* oxygen interstitial (O_i) in amorphous InGaZnO4, at a site where it rests at charge 0 as a peroxide ion, with O bonded to In at 2.15 Å, Ga at 2.20 Å, In at 2.30 Å, and O bonded to Ga at 1.95 Å, Zn at 2.13 Å: HSE06 (relaxed in HSE06) (remark: a learned potential made the glass; not checked against measurements, and a related check on crystals missed; one site in one model; includes a lasting rearrangement of the glass) effective correlation energy U_eff -1.39 eV
* interstitial O2 molecule in amorphous In-Ga-Zn oxide (In:Ga:Zn = 3:1:1), site by a void, relaxed structure for q = 0: triplet O2, zero metal coordination on each O: HSE06 (relaxed in HSE06) (remark: a learned potential made the glass; not checked against measurements, and a related check on crystals missed; one site in one model) effective correlation energy U_eff 0.58 eV
* N on O's site in amorphous In-Zn oxide (In:Zn = 1:3), at an O site originally bonded to Zn at 1.93 Å, Zn at 1.96 Å, In at 2.17 Å, Zn at 2.19 Å: HSE06 (remark: a learned potential made the glass; not checked against measurements, and a related check on crystals missed; a single hole may be bound too weakly; one site in one model) effective correlation energy U_eff -0.25 eV
* substitutional N at the O site in a-InGaZnO with In:Ga:Zn = 5:1:3, at an O site with original bond lengths of 1.91 and 1.99 Å (Zn–O) and 2.25 Å (In–O): HSE06 (relaxed in HSE06) (remark: a learned potential made the glass; not checked against measurements, and a related check on crystals missed; one site in one model) effective correlation energy U_eff -0.49 eV
* interstitial-type H defect near the boundary of non-crystalline HfO2 on non-crystalline In3GaZn2O8, site in a-In3GaZn2O8 at 6.3 Å from interface no. 1, bound to 1 O in the +1 state and to 2 In in the -1 state: HSE06 (remark: one site in one model; its depth differs with its charge; this method missed its lab check) effective electron correlation energy, U_eff, of the defect in charge state 0 -3.92 eV
* substitutional N on the O site in amorphous In-Ga-O (In:Ga = 1:2), O site, d(O–Ga) = 1.93, 1.95, 1.97 Å and d(O–In) = 2.15 Å in the defect-free cell: HSE06 (remark: a learned potential made the glass; not checked against measurements, and a related check on crystals missed; a single hole may be bound too weakly; one site in one model; may include the glass's own relaxation; includes a lasting rearrangement of the glass) effective correlation energy U_eff 0.14 eV
* O vacancy near the interface of SiO2 on Si-strained Si0.75Ge0.25(001), 0.2 Å into the Si0.75Ge0.25 from interface 2, site bonded to 2 Si: HSE06 (remark: one site in one model; a charge may be bound only by the small cell; this method missed its lab check) effective electron correlation energy, U_eff, of the defect in charge state +1 0.03 eV
* an O vacancy near the interface of amorphous HfO2 on amorphous Al2O3, 1.9 Å into the amorphous Al2O3 from interface 2, at a site bonded to 3 Al + 1 Hf: HISS (remark: one site in one model; a nearby site is lower; a lower state of another sort isn't counted; not converged with the cell's size; a lower structure may be missing; the same calculation in HSE06 missed its lab check) effective electron correlation energy, U_eff, of the defect in charge state +1 -1.44 eV
* oxygen vacancy near the a-HfO2/a-In2O3 interface, 6.5 Å from interface 1 in a-In2O3, coordinated by 4 In: HISS (remark: one site in one model; a charge may be bound only by the small cell; a lower structure may be missing; the same calculation in HSE06 missed its lab check) effective electron correlation energy, U_eff, of the defect in charge state +1 -0.20 eV
* oxygen vacancy near the a-SiO2/a-InGaZnO4 interface, 5.6 Å from interface 1 in a-SiO2, coordinated by 2 Si: TASK (remark: one site in one model; not converged with the cell's size; the same calculation in HSE06 missed its lab check) effective electron correlation energy, U_eff, of the defect in charge state +1 0.05 eV
* O vacancy near the interface of monoclinic-phase ZrO2(001) on an amorphous SiO2 layer, 1.5 Å from interface 1 on the m-ZrO2 side, 3-fold Zr-coordinated site: r2SCAN (remark: one site in one model; includes a wider rearrangement of the stack; the same calculation in HSE06 missed its lab check) effective electron correlation energy, U_eff, of the defect in charge state +1 0.64 eV
* oxygen vacancy near the a-Al2O3/a-SiO2 interface, 1.2 Å from interface 1 in a-Al2O3, coordinated by 3 Al: HSE06 (remark: one site in one model; a nearby site is lower; a lower state of another sort isn't counted; includes a wider rearrangement of the stack; a lower structure may be missing; this method missed its lab check) effective electron correlation energy, U_eff, of the defect in charge state +1 -0.40 eV
* near-interface V_O, amorphous HfO2 on 1L MoS2, 5.2 Å from interface 1 in a-HfO2, coordinated by 4 Hf: HSE06+D3(BJ) (remark: one site in one model; a nearby site is lower; a lower state of another sort isn't counted; not converged with the cell's size; a lower structure may be missing; this method missed its lab check) effective electron correlation energy, U_eff, of the defect in charge state +1 -0.54 eV
* an interstitial O2 molecule in amorphous In-Ga-Zn oxide (In:Ga:Zn = 4:1:1), at a site beside a void where it rests at charge 0 as a triplet O2 molecule, with O bonded to no metal, and O bonded to In at 2.48 Å: DD-PBE0 (remark: a learned potential made the glass; not checked against measurements, and a related check on crystals missed; one site in one model; includes a lasting rearrangement of the glass) effective correlation energy U_eff 0.36 eV
* an interstitial O2 molecule in amorphous In-Ga-Zn oxide (In:Ga:Zn = 1:1:2), at a site beside a void where it rests at charge 0 as a triplet O2 molecule, with O bonded to no metal, and O bonded to no metal: HSE06 (remark: a learned potential made the glass; not checked against measurements, and a related check on crystals missed; one site in one model) effective correlation energy U_eff 0.81 eV
* substitutional N at the O site in amorphous In2O3, O site originally coordinated by four In atoms at 2.15, 2.17, 2.20 and 2.33 Å: HSE06 (remark: a learned potential made the glass; not checked against measurements, and a related check on crystals missed; a single hole may be bound too weakly; one site in one model) effective correlation energy U_eff 0.11 eV